Calculated properties

At the PBEsol on rescaled r2SCAN geometries level, interstitial P in ZrN (space group Fm-3m) (P takes a site of N and pushes that atom out, under 1 bar each of PH3 and H2, if no compound forms) (remark: not checked against measurements) shows a log10 of the solubility in P atoms per host atom (100 °C) of -76.3, a log10 of the solubility in P atoms per host atom (400 °C) of -41.9 and a log10 of the solubility in P atoms per host atom (800 °C) of -25.8. According to PBEsol on rescaled r2SCAN geometries, interstitial P in NbAl3 (space group I4/mmm) (under 1 bar of P2, if no compound forms) (remark: not checked against measurements) has a log10 of the solubility in P atoms per host atom (100 °C) of -41.8, a log10 of the solubility in P atoms per host atom (400 °C) of -25.2 and a log10 of the solubility in P atoms per host atom (800 °C) of -17.4. At the r2SCAN+rVV10 on rescaled r2SCAN geometries level, interstitial phosphorus (P$_{i}$) in NiSi (space group Pnma) (P on the Si site with the host atom pushed off it, p(P2) = 1 bar, assuming no compound formation) (remark: not checked against measurements; the lowest interstitial has a host atom off its site, which may take a high barrier to reach; in the undisturbed crystal it would dissolve less, bind to vacancies much more strongly and perhaps move faster) shows a log10 of the solubility in P atoms per host atom (100 °C) of -27.3, a log10 of the solubility in P atoms per host atom (400 °C) of -17.1 and a log10 of the solubility in P atoms per host atom (800 °C) of -12.4.